We ran r2SCAN+rVV10 on the reaction SiH3CH3(g) → SiH2CH3* + H* (dissociative adsorption) at neighbouring atoms of two dimers in one row (bare Si and bare Si) on H/Si(001)-(2×1), H-covered everywhere but the reaction site (slab model with a 2.36 nm² lateral cell) and found that its R(Si-Si) in the transition-state geometry, new bond is 3.30 angstrom, its d(H–Si) at the TS (bond formed) is 1.77 angstrom, its d(Si–H) at the TS (bond cleaved) is 1.63 angstrom and its lower bound on the imaginary frequency of the transition state is 52 cm^-1.